First-principles data

## Ra2ScWO6 (space group R-3m)
r2SCAN+U results
average net Bader charge per Ra atom: 1.61 e
average net Bader charge per Sc atom: 2.09 e
average net Bader charge per W atom: 2.82 e
average net Bader charge per O atom: -1.36 e

## La2RhZn3Ge4 (space group P-4m2)
r²SCAN results
V_zz at the La nucleus: -2.15 ×10²¹ V/m²
η_Q(La): 0.11
unsigned quadrupole coupling constant (QCC) of La: 10.7 MHz
max. NQR freq. (La): 2.29 MHz

## rhombohedral InSbSeSn (space group #160)
r2SCAN+rVV10 results
remark: metallic, and in good metals electrons carry most of the heat
B/G ratio: 2.37
longitudinal speed of sound: 3.07 km/s
v_t: 1.59 km/s
mean acoustic wave velocity: 1.78 km/s
Debye temperature θ_D: 168 K
theoretical minimum κ_L: 0.35 W/(m·K)

## tetragonal CoFe₄Ga (space group #123)
r²SCAN results
intraband plasma frequency: 5.56 eV
root-mean-square Fermi velocity: 5.14 ×10⁵ m/s
ρ_0λ product: 11.3 ×10⁻¹⁶ Ω m²
minimum unscreened plasma frequency: 5.46 eV
highest plasma frequency ω_p in any direction: 5.61 eV
resistivity–mean free path product along the best axis: 10.5 ×10⁻¹⁶ Ω m²